Calculated properties

| Crystal | Space group | System | Functional | Remark | Result |
|---|---|---|---|---|---|
| BiK4Rb2Sb | P-6m2 | - | r2SCAN meta-GGA | - | formation energy -0.50 eV per atom |
| vacancy-ordered double perovskite Br6PdRb2 | Fm-3m | (110) facet, t_film = 7.3 Å | HSE06 hybrid DFT | - | calculated band gap 2.01 eV |
| Ti3CuAl8 | Imm2 | neutral Ti vacancy (site 2 of 3), 24-atom cell, from the pure elements | DFT-LDA | doubtful: it includes the strain energy of another functional's geometry | formation energy 2.21 eV |
| Mg4GaSn5 | P4/mmm | (110) surface, 9.4 Å film | BEEF-vdW | - | work function 4.11 eV |
| W2RuNi | P4/mmm | Cu substituting for Ru, 1 in 8 | r2SCAN meta-GGA | - | density of states within about 0.4 eV of the Fermi level 0.579 states/eV per atom |
| potassium lithium zinc oxide (KLiZnO2) | C2/m | iron at the zinc position (Fe_Zn), 1-in-6 replacement | r2SCAN meta-GGA | - | net spin moment of the cell 4 μB; largest spin moment on one atom 3.263 μB |
| AsBiCu6S8 | F-43m | - | PET-MAD-S 1.6 (machine-learned potential) | - | transverse speed of sound in a polycrystal 2.054 km/s; elastic Debye temperature 257.3 K |
| C2SSbZr4 | P-6m2 | (11-20) facet, t_film = 6.8 Å | HSE06 hybrid DFT | - | work function 3.55 eV |
| Ba2Pd6GaAs | R-3m | neutral Pd vacancy, 30-atom cell | HSE06 hybrid DFT | doubtful: the average over energy may be far from the value at the Fermi level itself, and can even change the other way | density of states within about 0.4 eV of the Fermi level 0.192 states/eV per atom |
| Nb-W-Mo compound NbW2Mo3 | Cmmm | neutral tungsten on the molybdenum site (W_Mo) (next to 4 Mo and 4 W), 36 atoms per supercell, pure elements as reference | MACE-MPA-0 (machine-learned potential) | - | formation energy -0.06 eV |
| Y-Zn-Al compound Y4ZnAl | P4/mmm | (101) facet, t_film = 10.1 Å | DFT-LDA | doubtful: it includes the strain energy of another functional's geometry | surface energy 1.47 J/m² |
| Ge3Si11 | Cm | - | DFT-LDA | - | calculated widest gap near the Fermi level 0.453 eV; calculated gap between filled and empty levels 0.453 eV |
| zirconium iron nitride (Zr3FeN) | Cmcm | gallium at the iron position (Ga_Fe), 1-in-6 replacement | r2SCAN meta-GGA | - | density of states within about 0.4 eV of the Fermi level 0.652 states/eV per atom |
| PdSn | - | (110) film, about 10 Å thick, with Ge for the outermost Sn | r2SCAN meta-GGA | - | density of states within about 0.2 eV of the Fermi level 0.372 states/eV per atom |
| Pt3In8Ga | Pm-3m | Ni substituting for Pt, 1 in 6 | MACE-MPA-0 (machine-learned potential) | - | substitution energy 1.16 eV |
| BFS | P21/m | selenium at the sulfur position (Se_S), 1-in-16 replacement | r²SCAN+D3(BJ) | - | substitution energy 0.71 eV |
| Ti-Ru compound Ti5Ru | P63/mmc | - | DFT (PBEsol) | - | density of states within about 0.4 eV of the Fermi level 1.411 states/eV per atom; shear modulus (Hill average) 42.09 GPa; Young's modulus (Hill average) 114.6 GPa; elastic constant C11 187.3 GPa; elastic constant C12 95.50 GPa; elastic constant C13 118.0 GPa |
| La-Ag-Zn-Al compound La4AgZn2Al | R-3m | - | DFT (PBEsol) | without LO-TO splitting | highest zone-center phonon frequency 214 cm⁻¹ |
| Mo-Al compound MoAl | Fd-3m | (110) facet, t_film = 4.4 Å | r²SCAN+D3(BJ)-ATM | - | surface energy 2.47 J/m² |
| BiCdClS2 | C2/m | - | HSE06 hybrid DFT | - | formation energy -0.72 eV per atom |
| ordered Mg0.75Cd0.25S | P-43m | chlorine at the sulfur position (Cl_S), 1-in-16 replacement | HSE06 hybrid DFT | - | substitution energy 1.69 eV |
| Sc-Ir-Ga compound ScIr2Ga4 | R-3m | (0001) facet, t_film = 6.9 Å | TASK | - | density of states within about 0.2 eV of the Fermi level 0.518 states/eV per atom |
| titanium aluminum nitride (Ti2AlN) | R3m | vanadium at the titanium position (site 2 of 2), 1-in-14 replacement | HSE12s | - | density of states within about 0.4 eV of the Fermi level 0.330 states/eV per atom |
| D022 Al3Ta | - | rhenium at the tantalum position (Re_Ta), 1-in-9 replacement | DFT-LDA | doubtful: it includes the strain energy of another functional's geometry | substitution energy 0.88 eV |